First-principles data

Ti(NH)F on the N/Ti-terminated (100) surface of TiN was studied in rev-vdW-DF2, where its shortest Ti–N bond length between adsorbate and surface equals 1.88 Å, its shortest bond from adsorbate Ti to surface Ti equals 2.83 Å, its shortest F–Ti bond length between adsorbate and surface equals 2.20 Å, its shortest N–Ti bond length between adsorbate and surface equals 2.07 Å, its d_Ti–F of the adsorbed species equals 1.94 Å and its d_Ti–N of the adsorbed species equals 1.85 Å.